Relaxed structures from a DFT study of interstitial Cr in MgZn3Se4 (P-43m)

They can include metastable forms and reference structures, such as a clean host or a free molecule. Learned potentials proposed many of the starting structures, and made any amorphous part.

A periodic cell (CrMg6Se24Zn18, charge +3, atomic moments summing to 2.6 μB), relaxed in r2SCAN:
49
Lattice="-5.7376 -5.7376 5.7376 -5.7376 5.7376 5.7376 -5.7376 0 -11.4751" pbc="T T T"
Se -7.262 1.479 -7.235
Zn -8.646 -2.886 -5.761
Mg -5.827 -0.003 -5.787
Zn -8.657 2.834 -5.762
Se -10.024 -4.243 -4.263
Se -7.292 -1.443 -4.302
Se -4.368 1.441 -4.281
Se -10.052 1.478 -4.293
Zn -5.804 -2.826 -3.042
Zn -2.77 0.163 -3.008
Zn -11.53 -2.896 -2.874
Zn -8.678 0.017 -2.902
Zn -11.502 2.858 -2.912
Zn -5.837 2.87 -2.921
Zn -14.174 -0.229 -2.69
Se -10.085 -1.442 -1.512
Se -4.306 -1.448 -1.464
Se -13.004 1.498 -1.524
Se -7.287 1.502 -1.519
Se -10.085 4.254 -1.468
Se -7.24 -4.274 -1.448
Cr -5.763 -2.879 -0.126
Zn -8.661 2.88 -0.055
Zn -8.863 -2.865 -0.03
Mg -11.56 0.014 -0.046
Mg -5.787 0.218 -0.009
Se -7.174 -1.558 1.335
Se -12.991 -1.47 1.421
Se -10.065 1.477 1.409
Se -1.479 -1.44 1.462
Se -4.262 1.505 1.469
Se -7.297 4.218 1.495
Zn -14.56 -0.188 2.703
Zn -5.729 2.885 2.837
Zn -2.887 0.002 2.853
Zn -5.75 -2.846 2.985
Zn -8.875 0.238 3.059
Se -10.006 -1.536 4.185
Se -4.271 -1.457 4.25
Se -7.189 1.459 4.228
Se -7.223 -4.259 4.273
Se -4.329 4.267 4.269
Mg -5.743 -5.713 5.745
Zn -8.62 -2.865 5.738
Mg -11.522 -0.25 5.712
Mg -5.736 -0.011 5.726
Zn -8.447 2.866 5.741
Se -10.116 1.51 7.073
Se -7.218 -1.479 7.16

A periodic cell (CrMg6Se24Zn18, charge +3, atomic moments summing to 2.6 μB), relaxed in r2SCAN:
49
Lattice="-5.7376 -5.7376 5.7376 -5.7376 5.7376 5.7376 -5.7376 0 -11.4751" pbc="T T T"
Mg -5.841 0.047 -11.348
Zn -8.616 -0.25 -8.573
Cr -8.636 2.91 -8.54
Se -7.227 1.477 -7.224
Se -10.029 -1.552 -7.147
Se -10.064 4.225 -7.146
Mg -11.407 0.029 -5.784
Zn -8.565 -2.889 -5.692
Mg -5.63 -0.114 -5.614
Zn -8.587 2.8 -5.474
Se -9.957 -4.325 -4.265
Se -12.946 4.179 -4.256
Se -12.946 -1.547 -4.233
Se -7.217 -1.478 -4.237
Se -10.044 1.4 -4.187
Zn -2.925 -0.039 -2.869
Zn -11.203 -2.885 -2.821
Zn -8.56 -0.023 -2.814
Zn -14.347 0.171 -2.849
Zn -11.478 2.84 -2.803
Zn -5.749 2.834 -2.842
Se -10.011 4.248 -1.467
Se -7.207 -4.268 -1.444
Se -9.956 -1.456 -1.396
Se -4.269 -1.487 -1.439
Se -12.924 1.445 -1.41
Se -7.208 1.478 -1.432
Mg -5.846 -0.113 -0.066
Zn -8.568 -2.896 0.041
Zn -8.656 2.822 0.016
Mg -11.457 -0.019 0.057
Se -10.01 -4.255 1.493
Se -12.932 -1.472 1.523
Se -7.207 -1.48 1.528
Se -10.019 1.461 1.509
Se -4.247 1.481 1.548
Se -7.267 4.26 1.46
Zn -5.757 -2.887 2.878
Zn -14.315 -0.021 2.941
Zn -8.655 -0.038 2.863
Zn -11.48 2.847 2.896
Zn -6.019 2.815 2.878
Se -7.197 -4.336 4.246
Se -10.05 -1.472 4.278
Se -7.279 1.396 4.336
Zn -8.633 -2.918 5.525
Mg -11.518 -0.018 5.749
Zn -8.668 2.837 5.76
Se -10.057 1.449 7.22

A periodic cell (CrMg6Se24Zn18, charge +1, atomic moments summing to 3.9 μB), relaxed in r2SCAN:
49
Lattice="-5.7376 -5.7376 5.7376 -5.7376 5.7376 5.7376 -5.7376 0 -11.4751" pbc="T T T"
Se -7.238 1.429 -7.202
Se -10.001 4.225 -7.21
Zn -8.633 -2.888 -5.802
Mg -5.688 0.039 -5.781
Mg -11.495 -0.018 -5.714
Zn -8.625 2.841 -5.73
Se -10.098 -4.376 -4.331
Se -7.151 -1.437 -4.288
Se -10.026 1.455 -4.259
Se -12.97 4.221 -4.235
Cr -8.622 -2.954 -2.881
Zn -11.574 -2.901 -2.875
Zn -14.357 -0.019 -2.852
Zn -11.49 2.848 -2.857
Zn -2.868 -0.027 -2.842
Zn -8.605 0.071 -2.847
Zn -5.738 2.852 -2.832
Se -12.952 1.444 -1.455
Se -10.05 -1.451 -1.398
Se -4.256 -1.484 -1.429
Se -7.192 1.454 -1.429
Se -10.017 4.222 -1.441
Mg -5.735 -0.029 0.026
Zn -8.594 2.851 0.032
Zn -8.585 -2.898 0.119
Mg -11.54 0.032 0.086
Se -10.011 -4.292 1.509
Se -12.954 -1.518 1.488
Se -7.193 -1.484 1.509
Se -9.984 1.439 1.494
Se -4.278 1.432 1.491
Se -7.217 4.231 1.514
Zn -5.738 -2.899 2.896
Zn -14.347 -0.11 2.898
Zn -8.585 -0.018 2.91
Zn -2.895 -0.045 2.873
Zn -11.376 2.842 2.903
Zn -5.741 2.82 2.891
Se -7.225 -4.285 4.277
Se -9.989 -1.503 4.279
Se -4.298 -1.474 4.293
Se -7.212 1.456 4.302
Se -12.872 1.385 4.362
Mg -5.834 5.614 5.666
Zn -8.627 -2.918 5.76
Mg -11.404 -0.11 5.836
Zn -8.62 2.826 5.769
Se -7.233 -1.486 7.209
Se -10.014 1.446 7.242

A periodic cell (CrMg6Se24Zn18, charge +3, net moment 3 μB), relaxed in HSE06:
49
Lattice="-5.7376 -5.7376 5.7376 -5.7376 5.7376 5.7376 -5.7376 0 -11.4751" pbc="T T T"
Mg -5.75 0.016 -11.409
Zn -8.572 0.025 -8.613
Se -9.839 -1.607 -7.33
Se -7.197 1.49 -7.223
Se -10.103 4.172 -7.057
Mg -11.244 -0.212 -5.928
Zn -8.576 -2.904 -5.701
Mg -5.748 0.079 -5.674
Zn -8.584 2.836 -5.693
Se -7.223 -1.455 -4.291
Se -12.904 -1.271 -4.259
Cr -12.908 1.459 -4.254
Se -12.917 4.098 -4.251
Se -10.005 -4.266 -4.247
Se -10.196 1.436 -4.242
Zn -5.77 -2.879 -2.885
Zn -2.829 0.06 -2.877
Zn -5.745 2.861 -2.872
Zn -11.407 -2.834 -2.814
Zn -8.612 -0.069 -2.804
Zn -14.481 -0.208 -2.651
Zn -11.226 3.07 -2.655
Se -4.378 -1.327 -1.551
Se -12.882 1.446 -1.594
Se -7.248 1.486 -1.495
Se -7.137 -4.253 -1.398
Se -9.983 -1.484 -1.406
Se -9.876 4.412 -1.308
Zn -8.557 -2.868 0.05
Mg -11.423 -0.034 0.044
Mg -5.78 0.088 0.026
Zn -8.545 2.847 0.078
Se -9.981 -4.234 1.492
Se -12.966 -1.466 1.472
Se -7.15 -1.443 1.512
Se -9.983 1.465 1.516
Se -4.225 1.488 1.487
Se -7.154 4.26 1.551
Zn -5.743 -2.886 2.877
Zn -8.644 -0.067 2.9
Zn -14.264 0.065 2.899
Zn -5.727 2.825 2.903
Se -7.167 -4.254 4.325
Se -10.028 -1.486 4.292
Se -7.205 1.428 4.495
Zn -8.803 3.038 5.538
Zn -8.611 -2.823 5.72
Mg -11.446 -0.043 5.764
Se -9.826 1.443 7.221

A periodic cell (CrMg6Se24Zn18, charge +2, net moment 4 μB), relaxed in HSE06 with forces of up to 0.10 eV/Å left:
49
Lattice="-5.7376 -5.7376 5.7376 -5.7376 5.7376 5.7376 -5.7376 0 -11.4751" pbc="T T T"
Se -7.233 -1.501 -9.933
Se -7.259 1.476 -7.142
Zn -8.904 -2.763 -5.875
Mg -5.801 -0.008 -5.71
Zn -8.669 2.926 -5.735
Se -10.094 -4.302 -4.276
Se -7.22 -1.628 -4.286
Se -10.016 1.488 -4.239
Zn -11.6 -2.895 -2.88
Zn -8.595 -0.006 -2.903
Zn -2.848 0.057 -2.91
Zn -11.528 2.824 -2.817
Se -9.927 -1.6 -1.619
Se -7.19 1.483 -1.547
Se -4.179 -1.374 -1.393
Se -12.994 1.43 -1.276
Se -10.107 4.173 -1.349
Mg -11.257 -0.16 -0.164
Zn -8.597 -2.902 -0.035
Mg -0.107 -0.053 -0.006
Mg -5.76 0.048 -0.006
Zn -8.539 2.835 0.003
Se -10.041 -4.26 1.421
Se -7.223 -1.475 1.397
Se -10.014 1.428 1.43
Se -7.21 4.3 1.432
Se -12.956 -1.285 1.452
Cr -12.981 1.451 1.455
Se -4.292 1.489 1.46
Zn -5.802 -2.892 2.821
Zn -11.445 -2.81 2.85
Zn -5.769 2.873 2.846
Zn -8.581 -0.042 2.867
Zn -2.895 0.044 2.86
Zn -14.602 -0.139 2.989
Zn -11.216 2.97 2.963
Se -12.926 1.442 4.119
Se -4.424 -1.361 4.193
Se -7.236 1.48 4.244
Se -7.223 -4.252 4.278
Se -9.999 -1.46 4.259
Se -4.344 4.27 4.29
Zn -8.623 -2.858 5.745
Mg -11.454 -0.01 5.705
Mg -5.809 0.069 5.774
Zn -8.592 2.836 5.778
Se -7.247 -1.431 7.23
Se -10.027 1.455 7.219
Zn -8.684 -0.035 8.649

A periodic cell (CrMg6Se24Zn18, charge +1, net moment 5 μB), relaxed in HSE06 with forces of up to 0.12 eV/Å left:
49
Lattice="-5.7376 -5.7376 5.7376 -5.7376 5.7376 5.7376 -5.7376 0 -11.4751" pbc="T T T"
Mg -5.83 0.065 -11.355
Zn -8.621 -0.124 -8.58
Cr -8.636 2.881 -8.526
Se -10.024 -1.516 -7.163
Se -7.144 1.369 -7.13
Se -10.106 4.318 -7.091
Mg -11.426 0.041 -5.769
Zn -8.593 -2.895 -5.703
Mg -5.668 -0.096 -5.635
Zn -8.599 2.837 -5.623
Se -12.894 -1.444 -4.297
Se -9.985 -4.302 -4.232
Se -7.21 -1.505 -4.231
Se -10.009 1.432 -4.227
Se -12.948 4.215 -4.245
Zn -11.382 -2.886 -2.833
Zn -8.597 -0.035 -2.833
Zn -2.893 -0.039 -2.838
Zn -14.364 0.059 -2.824
Zn -11.473 2.839 -2.831
Zn -5.746 2.836 -2.839
Se -7.209 -4.3 -1.434
Se -9.998 -1.481 -1.416
Se -4.282 -1.506 -1.441
Se -12.933 1.445 -1.425
Se -7.215 1.446 -1.444
Se -10.007 4.233 -1.447
Zn -8.607 -2.912 0.031
Mg -5.812 -0.09 -0.029
Mg -11.475 -0.024 0.031
Zn -8.621 2.826 0.027
Se -4.331 1.391 1.449
Se -10.007 -4.289 1.51
Se -12.93 -1.483 1.499
Se -7.222 -1.504 1.503
Se -10.021 1.437 1.489
Se -7.231 4.254 1.481
Zn -5.753 -2.897 2.889
Zn -14.332 -0.039 2.913
Zn -8.632 -0.036 2.877
Zn -11.483 2.821 2.9
Zn -5.847 2.856 2.904
Se -7.221 -4.299 4.283
Se -10.039 -1.475 4.294
Se -7.24 1.428 4.299
Zn -8.628 -2.887 5.678
Mg -11.498 -0.024 5.768
Zn -8.633 2.834 5.76
Se -10.034 1.441 7.224

A periodic cell (CrMg6Se24Zn18, net moment 4 μB), relaxed in HSE06:
49
Lattice="-5.7376 -5.7376 5.7376 -5.7376 5.7376 5.7376 -5.7376 0 -11.4751" pbc="T T T"
Se -7.148 1.413 -7.276
Se -9.978 4.207 -7.228
Zn -8.597 -2.791 -5.925
Mg -5.664 -0.047 -5.825
Zn -8.571 2.763 -5.802
Se -10.267 -3.993 -4.611
Se -7.172 -1.493 -4.3
Se -9.991 1.398 -4.319
Se -12.879 4.226 -4.286
Cr -8.552 -3.574 -2.912
Zn -11.585 -2.802 -2.934
Zn -8.586 -0.005 -2.897
Zn -2.758 0.018 -2.949
Zn -11.477 2.742 -2.901
Zn -5.687 2.766 -2.917
Se -9.997 -1.478 -1.49
Se -4.124 -1.383 -1.487
Se -12.948 1.4 -1.468
Se -7.159 1.394 -1.492
Se -10.051 4.025 -1.409
Se -6.862 -3.968 -1.185
Mg -11.509 -0.045 0.044
Mg -5.693 -0.043 -0.029
Zn -8.565 2.732 0.013
Zn -8.567 -2.786 0.108
Se -9.953 -4.328 1.399
Se -12.894 -1.656 1.404
Se -4.242 1.467 1.393
Se -7.169 4.208 1.417
Se -7.182 -1.373 1.524
Se -10.003 1.403 1.488
Zn -2.811 0.021 2.749
Zn -5.704 -2.841 2.83
Zn -5.704 2.825 2.835
Zn -14.365 -0.276 2.902
Zn -8.596 0.017 2.935
Zn -11.284 2.95 2.869
Se -4.238 -1.37 4.145
Se -7.151 -4.262 4.21
Se -10.009 -1.515 4.225
Se -7.167 1.472 4.28
Mg -5.751 5.659 5.647
Zn -8.577 -2.889 5.673
Mg -5.725 -0.043 5.703
Zn -8.573 2.864 5.729
Mg -11.397 -0.072 5.758
Se -7.28 -1.404 7.155
Se -9.989 1.478 7.193
Zn -8.648 0.006 8.603

A periodic cell (CrMg6Se24Zn18, charge +4, net moment 2 μB), relaxed in HSE06 with forces of up to 0.11 eV/Å left:
49
Lattice="-5.7376 -5.7376 5.7376 -5.7376 5.7376 5.7376 -5.7376 0 -11.4751" pbc="T T T"
Se -7.195 1.401 -7.234
Zn -8.606 -2.638 -5.74
Mg -5.733 0.004 -5.712
Zn -8.607 2.639 -5.744
Se -9.922 -4.392 -4.379
Se -7.154 -1.469 -4.257
Se -10.014 1.402 -4.249
Zn -11.207 3.139 -3.128
Zn -8.523 -0.008 -2.877
Zn -2.896 -0.022 -2.867
Zn -11.74 -2.596 -2.614
Zn -5.426 2.6 -2.606
Se -9.912 -1.528 -1.522
Se -4.287 -1.442 -1.47
Se -7.208 1.483 -1.472
Se -7.149 -4.231 -1.447
Se -13.024 1.349 -1.364
Se -9.999 4.268 -1.414
Se -15.662 -1.359 -1.348
Zn -8.535 -2.874 0.047
Cr -14.341 0.005 -0.006
Mg -11.167 -0.004 -0.005
Mg -5.739 -0.009 -0.004
Mg -0.307 -0.004 0.002
Zn -8.561 2.869 0.028
Se -13.028 -1.36 1.34
Se -9.978 -4.285 1.418
Se -1.559 -1.534 1.517
Se -7.187 -1.442 1.465
Se -9.943 1.501 1.501
Se -4.266 1.478 1.464
Se -7.209 4.322 1.451
Zn -6.043 2.597 2.599
Zn -5.783 -2.867 2.854
Zn -8.576 -0.02 2.862
Zn -2.947 -0.011 2.869
Zn -11.426 2.87 2.875
Zn -14.306 0.025 3.106
Se -7.268 -4.236 4.229
Se -4.319 -1.466 4.251
Se -9.999 -1.413 4.283
Se -7.23 1.452 4.315
Zn -8.648 -2.87 5.704
Mg -11.475 0.003 5.736
Mg -5.741 0.005 5.709
Zn -8.674 2.863 5.682
Se -7.214 -1.468 7.146
Se -10.061 1.507 7.177
Zn -8.641 0.029 8.363

A periodic cell (CrMg6Se24Zn18, charge -2, net moment 4 μB), relaxed in HSE06:
49
Lattice="-5.7376 -5.7376 5.7376 -5.7376 5.7376 5.7376 -5.7376 0 -11.4751" pbc="T T T"
Se -9.875 -1.436 -7.299
Se -7.318 1.561 -7.294
Mg -5.959 0.112 -5.783
Zn -9.295 3.511 -5.238
Se -10.222 -3.765 -4.823
Se -7.23 -1.527 -4.395
Se -10.102 1.403 -4.266
Zn -9.778 5.024 -3.361
Zn -11.525 -2.995 -2.96
Zn -5.606 -2.567 -3.01
Zn -8.5 -0.044 -3.037
Zn -2.778 0.113 -3.007
Zn -11.683 2.702 -2.874
Se -9.872 -1.545 -1.664
Se -7.199 1.53 -1.601
Se -4.115 -1.313 -1.541
Se -13.065 1.32 -1.427
Se -10.364 4.049 -1.272
Se -6.687 -3.754 -1.062
Mg -11.214 0.037 -0.292
Mg -5.738 0.045 -0.132
Zn -8.601 2.846 -0.084
Zn -8.622 -2.691 0.068
Cr -14.068 0.41 0.749
Se -12.576 -1.652 0.962
Se -9.993 -4.262 1.344
Se -4.262 1.499 1.294
Se -7.214 4.299 1.311
Se -10.003 1.502 1.428
Se -7.18 -1.309 1.471
Zn -5.778 2.82 2.688
Zn -11.441 -2.807 2.756
Zn -2.879 0.057 2.806
Zn -5.633 -2.727 2.856
Zn -8.597 0.1 2.857
Zn -13.77 0.757 3.231
Se -7.154 -4.214 4.131
Se -10.001 -1.423 4.182
Se -7.174 1.511 4.234
Zn -8.556 -2.851 5.611
Mg -5.651 -0.074 5.584
Zn -8.585 2.908 5.685
Mg -11.317 0.01 5.783
Se -7.201 -1.449 7.073
Se -9.919 1.52 7.206
Se -7.21 4.274 7.152
Zn -8.56 -0.069 8.518
Se -10.139 -1.456 9.768
Mg -11.438 0.009 11.42

A periodic cell (CrMg6Se24Zn18, charge -4, net moment 4 μB), relaxed in HSE06:
49
Lattice="-5.7376 -5.7376 5.7376 -5.7376 5.7376 5.7376 -5.7376 0 -11.4751" pbc="T T T"
Se -7.195 -1.358 -10
Se -9.947 -1.465 -7.216
Se -7.464 1.401 -7.248
Zn -8.63 2.934 -5.782
Mg -11.42 -0.11 -5.704
Mg -5.812 0.102 -5.741
Se -10.414 -3.664 -4.712
Se -10.089 1.619 -4.341
Se -7.261 -1.19 -4.194
Se -4.305 1.349 -4.061
Cr -8.619 -3.053 -2.877
Zn -8.599 0.318 -2.862
Zn -11.513 2.932 -2.858
Zn -2.835 -0.03 -2.701
Zn -11.003 -3.718 -2.261
Se -12.916 1.351 -1.675
Se -4.244 -1.488 -1.465
Se -9.95 -1.179 -1.535
Se -7.116 1.628 -1.391
Se -10.065 4.224 -1.381
Se -6.83 -3.706 -1.047
Zn -9.288 -3.764 -0.518
Mg -5.79 -0.106 -0.034
Mg -11.405 0.106 0.014
Zn -8.579 2.931 0.05
Zn -13.698 1.885 0.54
Se -4.365 1.54 1.343
Se -12.889 -1.51 1.394
Se -7.274 -1.468 1.46
Se -9.757 1.414 1.519
Se -7.165 4.362 1.491
Zn -11.953 2.071 2.243
Zn -3.101 0.007 2.767
Zn -11.434 -2.799 2.859
Zn -5.741 -2.66 2.861
Zn -14.356 0.142 2.885
Zn -5.731 2.892 2.87
Zn -8.369 0.011 2.959
Se -7.205 -4.176 4.233
Se -10.009 -1.351 4.257
Se -7.103 1.537 4.389
Mg -5.766 -5.628 5.721
Zn -8.596 -2.77 5.709
Mg -11.447 0.101 5.754
Zn -8.612 2.966 5.756
Se -7.235 -1.487 7.199
Se -10.011 1.565 7.231
Zn -8.639 -0.024 8.432
Se -10.043 -1.37 9.987

A periodic cell (CrMg6Se24Zn18, charge -3, net moment 5 μB), relaxed in HSE06 with forces of up to 0.11 eV/Å left:
49
Lattice="-5.7376 -5.7376 5.7376 -5.7376 5.7376 5.7376 -5.7376 0 -11.4751" pbc="T T T"
Se -9.972 -1.539 -7.22
Se -7.523 1.591 -7.168
Mg -5.913 0.198 -5.876
Zn -9.081 3.662 -4.978
Se -7.182 -1.313 -4.341
Se -10.145 1.472 -4.252
Se -10.428 -4.139 -4.106
Zn -9.967 5.096 -3.22
Zn -5.453 -2.578 -3.14
Zn -2.633 0.011 -2.995
Zn -8.582 0.065 -2.987
Zn -5.451 2.618 -3.04
Zn -11.806 2.577 -2.8
Zn -11.8 -2.737 -2.737
Se -6.995 -3.966 -1.797
Se -9.981 -1.39 -1.615
Se -7.121 1.516 -1.623
Se -4.105 -1.323 -1.536
Se -13.235 1.314 -1.305
Se -10.587 3.912 -1.154
Zn -8.128 3.751 -0.956
Zn -8.535 -2.788 -0.242
Mg -5.739 0.035 -0.119
Mg -11.292 0.168 -0.131
Mg -0.031 0.014 0.004
Se -12.322 -1.849 0.96
Se -9.743 -4.408 1.197
Se -7.204 -1.429 1.341
Se -9.818 1.601 1.314
Cr -13.664 1.895 1.28
Se -7.086 4.255 1.335
Se -4.255 1.446 1.373
Zn -8.667 0.049 2.729
Zn -5.686 -2.752 2.795
Zn -5.746 2.797 2.783
Zn -13.165 -0.63 2.899
Zn -2.905 -0.033 2.906
Se -9.965 -1.505 4.142
Se -7.156 -4.194 4.208
Se -7.218 1.427 4.209
Se -4.417 4.248 4.236
Mg -11.584 0.012 5.441
Mg -5.684 -0.055 5.632
Zn -8.595 -2.839 5.7
Zn -8.616 2.85 5.668
Se -10.122 1.47 7.044
Se -7.325 -1.329 7.153
Se -7.258 4.213 7.193
Zn -8.815 0.008 8.593

A periodic cell (CrMg6Se24Zn18, charge -1, net moment 5 μB), relaxed in HSE06 with forces of up to 0.10 eV/Å left:
49
Lattice="-5.7376 -5.7376 5.7376 -5.7376 5.7376 5.7376 -5.7376 0 -11.4751" pbc="T T T"
Zn -8.568 0.044 -8.642
Se -7.184 1.486 -7.231
Zn -8.542 -2.817 -5.852
Zn -8.552 2.918 -5.754
Mg -5.679 0.033 -5.699
Se -10.077 -4.201 -4.471
Se -7.167 -1.48 -4.277
Se -9.958 1.452 -4.339
Se -12.898 4.257 -4.263
Zn -11.471 -2.816 -2.923
Zn -5.474 -2.685 -2.882
Zn -8.545 0.035 -2.902
Zn -2.74 0.1 -2.912
Zn -11.536 2.688 -2.928
Zn -9.768 -5.272 -2.124
Se -9.981 -1.42 -1.571
Se -7.138 1.456 -1.481
Se -4.081 -1.323 -1.449
Se -12.95 1.348 -1.443
Se -10.209 3.941 -1.362
Se -6.764 -3.945 -1.275
Zn -9.112 -3.527 -0.62
Mg -11.38 -0.093 0.008
Mg -5.751 -0.067 0.024
Zn -8.551 2.785 -0.003
Se -7.249 -1.505 1.409
Se -4.246 1.461 1.412
Se -7.173 4.286 1.407
Se -12.94 -1.441 1.483
Se -9.949 1.433 1.496
Se -10.022 -4.251 1.581
Cr -13.344 1.038 2.18
Zn -5.726 -2.754 2.777
Zn -8.48 -0.038 2.847
Zn -5.721 2.856 2.8
Zn -11.466 -2.788 2.885
Se -7.101 -4.21 4.239
Se -4.219 -1.423 4.217
Se -4.265 4.232 4.222
Se -9.946 -1.445 4.267
Se -7.155 1.491 4.258
Zn -8.582 -2.887 5.684
Mg -11.359 0.013 5.749
Mg -5.704 -0.004 5.698
Zn -8.566 2.872 5.726
Mg -5.747 5.68 5.653
Se -7.215 -1.446 7.145
Se -9.936 1.501 7.235
Zn -8.61 -0.028 8.589

A periodic cell (CrMg6Se24Zn18, charge +4, net moment 2 μB), relaxed in DD-RSH-CAM:
49
Lattice="-5.7376 -5.7376 5.7376 -5.7376 5.7376 5.7376 -5.7376 0 -11.4751" pbc="T T T"
Se -7.182 1.388 -7.237
Zn -8.607 -2.63 -5.739
Mg -5.733 0.004 -5.712
Zn -8.607 2.62 -5.744
Se -9.946 -4.383 -4.367
Se -7.143 -1.463 -4.261
Se -10.027 1.388 -4.246
Zn -11.217 3.128 -3.12
Zn -8.521 -0.007 -2.876
Zn -2.899 -0.016 -2.873
Zn -11.727 -2.608 -2.624
Zn -5.433 2.602 -2.609
Se -9.912 -1.524 -1.516
Se -4.29 -1.43 -1.465
Se -7.207 1.476 -1.46
Se -7.138 -4.234 -1.44
Se -15.685 -1.375 -1.361
Se -13 1.359 -1.377
Se -10.013 4.266 -1.404
Zn -8.53 -2.874 0.047
Cr -14.342 0.003 -0.006
Mg -11.162 -0.004 -0.004
Mg -5.739 -0.009 -0.004
Mg -0.312 -0.004 0.001
Zn -8.56 2.874 0.031
Se -9.988 -4.284 1.406
Se -13.006 -1.376 1.353
Se -1.56 -1.529 1.511
Se -7.184 -1.43 1.46
Se -9.946 1.497 1.498
Se -4.266 1.472 1.452
Se -7.199 4.332 1.45
Zn -6.037 2.599 2.602
Zn -5.788 -2.864 2.852
Zn -8.573 -0.014 2.868
Zn -2.949 -0.01 2.868
Zn -11.422 2.872 2.878
Zn -14.308 0.026 3.118
Se -7.265 -4.24 4.233
Se -4.33 -1.46 4.255
Se -10.01 -1.403 4.284
Se -7.219 1.453 4.326
Zn -8.649 -2.865 5.701
Mg -11.475 0.005 5.736
Mg -5.742 0.004 5.708
Zn -8.679 2.863 5.682
Se -7.199 -1.47 7.136
Se -10.072 1.505 7.171
Zn -8.639 0.029 8.35

A periodic cell (CrMg6Se24Zn18, charge +3, net moment 3 μB), relaxed in DD-RSH-CAM:
49
Lattice="-5.7376 -5.7376 5.7376 -5.7376 5.7376 5.7376 -5.7376 0 -11.4751" pbc="T T T"
Mg -5.75 0.012 -11.404
Zn -8.566 0.015 -8.619
Se -9.849 -1.603 -7.327
Se -7.195 1.481 -7.219
Se -10.117 4.163 -7.04
Mg -11.243 -0.222 -5.931
Zn -8.574 -2.916 -5.712
Mg -5.746 0.083 -5.671
Zn -8.582 2.83 -5.686
Se -10.007 -4.272 -4.25
Se -7.225 -1.451 -4.31
Se -12.903 -1.269 -4.26
Cr -12.903 1.445 -4.261
Se -12.906 4.091 -4.265
Se -10.202 1.425 -4.243
Zn -5.771 -2.868 -2.893
Zn -2.831 0.073 -2.882
Zn -5.752 2.87 -2.871
Zn -11.407 -2.833 -2.812
Zn -8.612 -0.069 -2.807
Zn -14.499 -0.222 -2.635
Zn -11.211 3.08 -2.64
Se -4.389 -1.308 -1.556
Se -12.865 1.427 -1.596
Se -7.253 1.489 -1.491
Se -7.121 -4.245 -1.391
Se -9.984 -1.479 -1.4
Se -9.873 4.426 -1.292
Mg -11.417 -0.036 0.044
Mg -5.786 0.094 0.02
Zn -8.552 -2.86 0.051
Zn -8.54 2.858 0.086
Se -9.989 -4.224 1.487
Se -12.965 -1.45 1.467
Se -7.139 -1.432 1.51
Se -9.989 1.467 1.508
Se -4.228 1.477 1.484
Se -7.142 4.269 1.56
Zn -5.738 -2.896 2.868
Zn -8.65 -0.067 2.899
Zn -14.258 0.075 2.908
Zn -5.729 2.814 2.909
Se -7.158 -4.261 4.333
Se -10.036 -1.481 4.296
Se -7.207 1.418 4.504
Zn -8.819 3.052 5.527
Zn -8.615 -2.825 5.719
Mg -11.448 -0.046 5.763
Se -9.826 1.423 7.206

A periodic cell (CrMg6Se24Zn18, charge +2, net moment 4 μB), relaxed in DD-RSH-CAM:
49
Lattice="-5.7376 -5.7376 5.7376 -5.7376 5.7376 5.7376 -5.7376 0 -11.4751" pbc="T T T"
Se -7.222 -1.489 -9.929
Se -7.252 1.468 -7.141
Zn -8.906 -2.747 -5.89
Mg -5.802 -0.005 -5.707
Zn -8.669 2.921 -5.735
Se -10.083 -4.317 -4.288
Se -7.213 -1.614 -4.294
Se -10.023 1.476 -4.247
Zn -11.591 -2.903 -2.886
Zn -8.592 -0.007 -2.907
Zn -2.842 0.064 -2.904
Zn -11.529 2.815 -2.818
Se -9.934 -1.594 -1.614
Se -7.188 1.471 -1.538
Se -4.177 -1.357 -1.377
Se -12.996 1.419 -1.29
Se -10.122 4.17 -1.335
Mg -11.264 -0.17 -0.172
Zn -8.596 -2.914 -0.042
Mg -0.103 -0.053 -0.007
Mg -5.759 0.052 -0.001
Zn -8.544 2.828 0.007
Se -10.044 -4.266 1.42
Se -7.227 -1.47 1.38
Se -12.951 -1.3 1.449
Cr -12.966 1.441 1.446
Se -10.032 1.419 1.434
Se -7.214 4.303 1.429
Se -4.297 1.496 1.452
Zn -5.805 -2.881 2.814
Zn -5.771 2.878 2.847
Zn -11.447 -2.815 2.852
Zn -8.582 -0.044 2.868
Zn -2.898 0.053 2.854
Zn -14.602 -0.155 3.007
Zn -11.215 2.988 2.984
Se -12.912 1.426 4.134
Se -4.434 -1.345 4.191
Se -7.242 1.485 4.247
Se -7.209 -4.247 4.286
Se -10.005 -1.456 4.264
Se -4.349 4.272 4.296
Zn -8.62 -2.851 5.744
Mg -11.452 -0.016 5.71
Mg -5.814 0.074 5.768
Zn -8.589 2.845 5.785
Se -7.233 -1.426 7.224
Se -10.034 1.456 7.21
Zn -8.689 -0.037 8.643
